compound  space group  functional  density of states within about 0.4 eV of the Fermi energy [states/eV per atom]
orthorhombic Pt18Ge11As  Amm2, No. 38  HSE06  0.305